Task: estimate the HSE06 ΔSCF on r2SCAN geometries result for N on O's site in alpha-SnO (P4/nmm) (charge -1, atom: Sn with 1 N at 2.17 Å and 3 O at 2.27 to 2.28 Å, 2.2 Å from the defect) (remark: such values missed their lab check, which had only other elements).
Answer: core-level Sn 3d binding-energy shift (relative to the perfect crystal) -0.53 eV

Q: What does r2SCAN ΔSCF give for Ni on the Sn site (Ni_Sn) in rutile SnO2 (charge 0, atom: Sn with 6 O at 2.05 to 2.07 Å, 4.8 Å from the defect) (remark: such values missed their lab check, which had only other elements)?
A: The core-level Sn 3d binding-energy shift (relative to the perfect crystal) is -0.04 eV, the initial-state part of the Sn 3d shift (relative to the perfect crystal) is -0.03 eV and the final-state (screening) part of the Sn 3d shift (relative to the perfect crystal) is -0.01 eV.

Q: What does HSE06 ΔSCF on r2SCAN geometries give for the Sn-vacancy pair (Sn_Hf–Va_O) in monoclinic HfO2 (P21/c) (charge 0, on the O site with 3 Hf at 2.04 to 2.14 Å, atom: Sn with 5 O at 2.12 to 2.38 Å, part of the defect) (remark: such values missed their lab check, which had only other elements)?
A: The core-level Sn 3d binding-energy shift (relative to Sn on Hf's site at charge 0) is -0.77 eV.

Task: estimate the r2SCAN ΔSCF result for N on O's site next to Sn on Si's site in α-quartz SiO2 (P3221) (charge -1, atom: Sn with 1 N at 1.90 Å and 3 O at 1.95 to 1.97 Å, part of the defect) (remark: such values missed their lab check, which had only other elements).
Answer: core-level Sn 3d binding-energy shift (relative to Sn on Si's site at charge 0) -2.13 eV, initial-state part of the Sn 3d shift (relative to Sn on Si's site at charge 0) -1.94 eV and final-state (screening) part of the Sn 3d shift (relative to Sn on Si's site at charge 0) -0.19 eV

Task: estimate the PBEsol ΔSCF on r2SCAN geometries result for S on Si's site next to Sn on Si's site in diamond cubic Si (Fd-3m) (charge +2, atom: Sn with 3 Si at 2.53 Å and 1 S at 2.69 Å, part of the defect) (remark: such values missed their lab check, which had only other elements; one k-point can split like atoms by about 0.3 eV; less sure, as charge may have moved towards the hole).
Answer: core-level Sn 3d binding-energy shift (relative to Sn on Si's site at charge 0) 1.22 eV